DFT-LDA run on AlSr3O (space group Pm-3m, no. 221), constrained to the Sr3InO lattice (remark: without LO-TO splitting) finished: highest optical phonon frequency at Γ = 250 1/cm